Computed values

crystal & symmetry & case & method & ΔE for H$_2$O release [eV per molecule] & first-stage gravimetric H$_2$O release capacity [%] \\
\hline
orthorhombic Mg$_2$(OH)$_3$Cl & Pmn2$_1$, #31 & species: H2O & r²SCAN+rVV10 & 1.16 & 13.3 \\